Formula	System	Functional	Remark	Energy with the rutile-structured bulk (P42/mnm) taken as zero [meV per cation]
free-standing TiO₂ in the rutile structure (P42/mnm, (100) slab, thickness = 5 cation layers)	nothing adsorbed on either face	r²SCAN+rVV10	not checked against measurements; these methods wrongly put other TiO2 phases below rutile	402.8